r²SCAN gives La4Te2SeS5 (P1) a mean distance from Te to its nearest neighbour of 2.836 Å.
r2SCAN+D3(BJ) predicts that Ga2Te2S3 (No. 12) has a mean distance from Te to its nearest neighbour of 2.535 Å and a mean distance from S to its nearest neighbour of 2.473 Å.
r²SCAN predicts that ordered Cs2Te2.5Se0.5 (No. 8) has a mean distance from Te to its nearest neighbour of 2.716 Å and a mean distance from Se to its nearest neighbour of 2.606 Å.
PBEsol gives Ca2SiTe2Se2 (Cmmm) a mean distance from Te to its nearest neighbour of 2.716 Å.
HSE06 gives Pb8Mg2TeS5Se4 (Amm2) a mean distance from Te to its nearest neighbour of 2.824 Å.
PBEsol gives Rb2TeSeS4 (No. 1) a mean distance from Te to its nearest neighbour of 2.620 Å.
HSE06+D3 gives CaMgP2Te3Se3 (No. 1) a mean distance from Te to its nearest neighbour of 2.428 Å.
r2SCAN+D3(BJ) predicts that Ga2Te5 (C2/m) has a mean distance from Te to its nearest neighbour of 2.703 Å.
HSE06 gives La4Ti2N4TeS3 (No. 38) a mean distance from Te to its nearest neighbour of 3.163 Å.
HSE06 gives ordered SrTe1.5Se1.5 (No. 8) a mean distance from Te to its nearest neighbour of 2.652 Å and a mean distance from Se to its nearest neighbour of 2.583 Å.